## Mg6SO3Se2 in P1, at 3 GPa
DFT (PBEsol) results
computed smallest direct gap: 2.654 eV